First-principles data

With HSE, we obtain for OH on S's site in free-standing monolayer PdS2 (pentagonal) (remark: such values missed their lab check) a (+1/0) defect level above the top of the valence band of 0.31 eV, a donor ionization energy (+1/0) of 1.87 eV, a (+1/0) transition level referenced to vacuum of -5.89 eV, an acceptor ionization energy (0/-1) of 1.38 eV, a (0/-1) defect level below the bottom of the conduction band of 0.81 eV and a (0/-1) transition level referenced to vacuum of -4.82 eV.
With r2SCAN-D4/SMD//B3LYP-D4, we obtain for the oxidation of the Si–H bond in the silicon cluster model Si(SiH3)3–H by aqueous H2O2 (concerted oxidation with 3 additional explicit waters, etchant concentration 1 mol L⁻¹) (remark: this method missed its lab check; the change with temperature is unreliable; another saddle is lower in this method) a log10 of the per-bond transition state theory rate in s⁻¹ at 80 °C in 1 M etchant of -4.1.